Computed values

In4AsN2Sb (Pmm2, #25)
functional: LDA
remark: doubtful: the cell and its end members may not have kept one structure
energy of mixing from In4As3Sb and In4N3Sb in the Pmm2 structure: 132.8 meV/atom